crystal	space group	method	result	experimental value
Be2Si2AsP3	C2, No. 5	r2SCAN	pressure coefficient of the band gap dE_g/dP -26.1 meV/GPa; theoretical bandgap volume deformation potential αV 2.49 eV; theoretical hydrostatic deformation potential of the lowest direct gap (dE/d ln V) 2.44 eV; bulk modulus −V(∂P/∂V) 95.6 GPa	-
Y2Ru2O7 (yttrium ruthenate)	Fd-3m, No. 227	r2SCAN	pressure coefficient of the band gap dE_g/dP -3.5 meV/GPa; theoretical bandgap volume deformation potential αV 0.73 eV; theoretical hydrostatic deformation potential of the lowest direct gap (dE/d ln V) 0.73 eV; d(log moment)/d(log volume) 0.38; bulk modulus −V(∂P/∂V) 208 GPa	-
PbTiO3 (lead titanium oxide)	P2_1/m, No. 11	r2SCAN+rVV10	pressure coefficient of the band gap dE_g/dP -38.6 meV/GPa; theoretical bandgap volume deformation potential αV 1.51 eV; theoretical hydrostatic deformation potential of the lowest direct gap (dE/d ln V) 1.33 eV; bulk modulus −V(∂P/∂V) 39.2 GPa	PbTiO3 (P4mm): bulk modulus = 81.56 GPa
C7H7NO3	P-1, No. 2	r2SCAN+rVV10	pressure coefficient of the band gap dE_g/dP -119 meV/GPa; theoretical bandgap volume deformation potential αV 1.79 eV; theoretical hydrostatic deformation potential of the lowest direct gap (dE/d ln V) 1.49 eV; bulk modulus −V(∂P/∂V) 15.0 GPa	-
C11H21O2P	P-1, No. 2	r2SCAN+rVV10	pressure coefficient of the band gap dE_g/dP -41.2 meV/GPa; theoretical bandgap volume deformation potential αV 0.41 eV; theoretical hydrostatic deformation potential of the lowest direct gap (dE/d ln V) 0.34 eV; bulk modulus −V(∂P/∂V) 10.0 GPa	-
C2H7O8P2Yb	P-1	r2SCAN+rVV10	pressure coefficient of the band gap dE_g/dP 13.3 meV/GPa; theoretical bandgap volume deformation potential αV -0.39 eV; theoretical hydrostatic deformation potential of the lowest direct gap (dE/d ln V) -0.40 eV; d(log moment)/d(log volume) 0.01; bulk modulus −V(∂P/∂V) 29.0 GPa	-
C20H12Cd3N2O12	P-1, No. 2	r2SCAN+rVV10	pressure coefficient of the band gap dE_g/dP -11.0 meV/GPa; theoretical bandgap volume deformation potential αV 0.31 eV; theoretical hydrostatic deformation potential of the lowest direct gap (dE/d ln V) 0.55 eV; bulk modulus −V(∂P/∂V) 28.2 GPa	-
Sr2GeF8	C2/m, No. 12	r2SCAN	pressure coefficient of the band gap dE_g/dP 44.2 meV/GPa; theoretical bandgap volume deformation potential αV -2.73 eV; theoretical hydrostatic deformation potential of the lowest direct gap (dE/d ln V) -2.73 eV; bulk modulus −V(∂P/∂V) 61.9 GPa	-
Cu2ZnSiTeS3	Cm, No. 8	r2SCAN	pressure coefficient of the band gap dE_g/dP 45.4 meV/GPa; theoretical bandgap volume deformation potential αV -3.46 eV; theoretical hydrostatic deformation potential of the lowest direct gap (dE/d ln V) -3.58 eV; bulk modulus −V(∂P/∂V) 76.3 GPa	-
HfTe5 (hafnium pentatelluride)	Cm, No. 8	r2SCAN+rVV10	pressure coefficient of the band gap dE_g/dP -115 meV/GPa; theoretical bandgap volume deformation potential αV 2.30 eV; theoretical hydrostatic deformation potential of the lowest direct gap (dE/d ln V) -0.05 eV; bulk modulus −V(∂P/∂V) 20.0 GPa	-
C8H12N2NiO4S2	P21	r2SCAN+rVV10	pressure coefficient of the band gap dE_g/dP -61.4 meV/GPa; theoretical bandgap volume deformation potential αV 0.95 eV; theoretical hydrostatic deformation potential of the lowest direct gap (dE/d ln V) 0.09 eV; d(log moment)/d(log volume) 0.01; bulk modulus −V(∂P/∂V) 15.4 GPa	-
TlAlCl4	Pnma	r2SCAN+rVV10	pressure coefficient of the band gap dE_g/dP 7.8 meV/GPa; theoretical bandgap volume deformation potential αV -0.13 eV; theoretical hydrostatic deformation potential of the lowest direct gap (dE/d ln V) 0.04 eV; bulk modulus −V(∂P/∂V) 17.0 GPa	-
Pd(NO3)2 (palladium dinitrate)	P2_1/c, No. 14	r2SCAN+rVV10	pressure coefficient of the band gap dE_g/dP -0.5 meV/GPa; theoretical bandgap volume deformation potential αV 0.01 eV; bulk modulus −V(∂P/∂V) 26.8 GPa	-
Ag2HfF7	C2/c, No. 15	r2SCAN	pressure coefficient of the band gap dE_g/dP -7.0 meV/GPa; theoretical bandgap volume deformation potential αV 0.44 eV; theoretical hydrostatic deformation potential of the lowest direct gap (dE/d ln V) -0.56 eV; d(log moment)/d(log volume) 0.06; bulk modulus −V(∂P/∂V) 62.9 GPa	-
YInTeO6	P-31c, No. 163	r2SCAN	pressure coefficient of the band gap dE_g/dP 43.5 meV/GPa; theoretical bandgap volume deformation potential αV -6.14 eV; theoretical hydrostatic deformation potential of the lowest direct gap (dE/d ln V) -6.31 eV; bulk modulus −V(∂P/∂V) 141 GPa	-
AgC3N2H6S	P-1, No. 2	r2SCAN+rVV10	pressure coefficient of the band gap dE_g/dP 34.0 meV/GPa; theoretical bandgap volume deformation potential αV -0.56 eV; theoretical hydrostatic deformation potential of the lowest direct gap (dE/d ln V) -0.42 eV; bulk modulus −V(∂P/∂V) 16.6 GPa	-